First-principles data

r2SCAN+rVV10 run on short-circuited Ir(111)/Pca2_1-Hf₀.₅Zr₀.₅O₂(001)/Ir(111) heterostructure, single-domain ordered-alloy film of 8 cation layers, abrupt interfaces, fcc-Ir coherently strained to the film, cubic fluorite as the polarization reference (remark: the same calculation in HSE06 missed its lab check; the electrode is strained by up to 6.7%) finished: Φp (P pointing toward the interface) = 1.43 eV